Within hybrid DFT (HSE06), TlCuZrTe3 in Cmcm is found to have a net spin moment of 0.00 μ_B/atom.
Within phonons alone in r²SCAN, at 300 K, La3ZnGaGe4 in Cm is found to have an electron mean free path λ at 300 K (r2SCAN, with any SOC correction) of 9.6 nm and a phonon-limited electrical resistivity at 300 K (r2SCAN, including any spin-orbit correction) of 59.49 uOhm cm.
Ge2SiAs3 in C2/m was studied in r²SCAN with spin-orbit coupling, where its signed inversion gap at the r2SCAN level (positive if normal, negative if inverted) equals 1.15 eV.
Within hybrid DFT (HSE06), LaAgOS in P4/nmm is found to have an E_f of -2.14 eV atom⁻¹.
Zn3MoN4 in Pmn21 was studied in hybrid DFT (HSE06), where its a-axis lattice thermal conductivity at 300 K (BTE, HSE06) equals 29.17 W m⁻¹ K⁻¹, its lattice thermal conductivity along the b axis at 300 K from the Boltzmann transport equation with HSE06 equals 27.84 W m⁻¹ K⁻¹, its lattice thermal cond. κ_latt ∥ c (T = 300 K, HSE06, Boltzmann eq.) equals 34.08 W m⁻¹ K⁻¹, its phonon mean free path at 50% cumulative lattice thermal conductivity at 300 K (BTE, HSE06) equals 240.1 nm, its mean lattice contribution to the thermal conductivity at 300 K with all elements monoisotopic (Boltzmann equation, HSE06) equals 32.11 W m⁻¹ K⁻¹ and its 4-phonon scattering normalised by total scattering for heat-transporting modes at 300 K (phonon Boltzmann equation, HSE06 hybrid DFT) equals 5.9 %.
Within DFT (r2SCAN), a (01-12)-oriented surface of Bi3O3S in R-3 is found to have a surface energy σ of 0.20 J/m2.
Within DFT (PBEsol), ZrTaN in P4/nmm is found to have a bulk modulus K of 230 GPa.
Within Boltzmann equation in r²SCAN, with Sn's mass set to 195.1, PtSnO4 in P2/m (temperature: 300, mass of: Sn, mass: 195.1) is found to have an average lattice thermal conductivity at 300 K (BTE, r2SCAN) with the atomic mass of one element changed of 26.29 W m⁻¹ K⁻¹, a lattice thermal conductivity along the most conductive direction at 300 K (BTE, r2SCAN, atomic mass of one element changed) of 37.14 W m⁻¹ K⁻¹, a lowest directional κL at 300 K (r2SCAN, phonon BTE, mass of one element altered) of 18.92 W m⁻¹ K⁻¹, a ratio of κph along the most conductive direction to that along the least conductive at 300 K with one element assigned a different mass (Boltzmann transport, r²SCAN meta-GGA) of 1.96, an orientationally averaged lattice thermal conductivity κl at 300 K with monoisotopic elements and mass substitution on one species (Peierls–Boltzmann equation, r2SCAN) of 27.06 W m⁻¹ K⁻¹ and a mean relative phonon linewidth at 300 K (BTE, r2SCAN, one element's mass changed) of 1.02 %.
InAlAs2 in R3m was studied in hybrid DFT (HSE06), where its a-axis lattice thermal conductivity at 300 K (BTE, HSE06) equals 28.73 W m⁻¹ K⁻¹, its lattice thermal conductivity along the b axis at 300 K from the Boltzmann transport equation with HSE06 equals 28.73 W m⁻¹ K⁻¹, its lattice thermal cond. κ_latt ∥ c (T = 300 K, HSE06, Boltzmann eq.) equals 21.78 W m⁻¹ K⁻¹, its phonon mean free path at 50% cumulative lattice thermal conductivity at 300 K (BTE, HSE06) equals 180.5 nm, its mean lattice contribution to the thermal conductivity at 300 K with all elements monoisotopic (Boltzmann equation, HSE06) equals 26.46 W m⁻¹ K⁻¹ and its 4-phonon scattering normalised by total scattering for heat-transporting modes at 300 K (phonon Boltzmann equation, HSE06 hybrid DFT) equals 11.8 %.
ZrTe4 in P21/m was studied in r²SCAN+rVV10, where its mass density equals 5.93 g/cc, its ΔE vs. competing phases equals 24 meV per atom and its energy of cohesion equals 3.82 eV atom⁻¹.
Cu2FeGeSe4 in Pmn21 was studied in DFT (r2SCAN), where its shear modulus equals 27 GPa and its tensile modulus equals 71 GPa.
ZnBeO2 in Pna21 was studied in DD-RSH-CAM with spin-orbit coupling, where its calculated DD-RSH-CAM minimum direct gap minus fundamental gap equals 0.00 eV.
Within DFT (r2SCAN), La(CN2)Br in P21/m is found to have a shear modulus of 38 GPa and a tensile modulus of 98 GPa.
Mn3Co4Ga in I4/mmm was studied in DFT (r2SCAN), where its net spin moment equals 1.52 μ_B/atom.
Within hybrid DFT (HSE06), Cu2CdSiSeS3 in Cm is found to have a calculated direct band gap of 2.11 eV.
Sr4GeP4 in P-43n (temperature: 300, mass of: P, mass: 74.9) was studied in Boltzmann equation in r²SCAN+rVV10, with P's mass set to 74.9, where its average lattice thermal conductivity at 300 K (BTE, r2SCAN) with the atomic mass of one element changed equals 2.04 W m⁻¹ K⁻¹, its lattice thermal conductivity along the most conductive direction at 300 K (BTE, r2SCAN, atomic mass of one element changed) equals 2.04 W m⁻¹ K⁻¹, its lowest directional κL at 300 K (r2SCAN, phonon BTE, mass of one element altered) equals 2.04 W m⁻¹ K⁻¹, its ratio of κph along the most conductive direction to that along the least conductive at 300 K with one element assigned a different mass (Boltzmann transport, r²SCAN meta-GGA) equals 1.00, its orientationally averaged lattice thermal conductivity κl at 300 K with monoisotopic elements and mass substitution on one species (Peierls–Boltzmann equation, r2SCAN) equals 2.05 W m⁻¹ K⁻¹ and its mean relative phonon linewidth at 300 K (BTE, r2SCAN, one element's mass changed) equals 1.41 %.